formula & symmetry & case & method & result \\
\hline
trigonal Co$_{3}$Ru$_{5}$ & P3m1 & Mo at the Ru position (MoRu) (site 4 of 5), doped with 5% molybdenum & HSE06 hybrid DFT & density of states within about 0.4 eV of the Fermi energy 0.545 states/eV per atom; electron spin polarization in an energy window around E$_{F}$ -12.79 %; net spin magnetic moment per cell 30.41 μ_B; max. atomic spin moment m$_{s}$ 2.362 μ_B \\
orthorhombic Au$_{8}$CuSn$_{2}$ & Immm & neutral Au vacancy defect (VAu) (10-fold site), 33-atom simulation cell & GGA-PBEsol & density of states within about 0.4 eV of the Fermi energy 0.342 states/eV per atom \\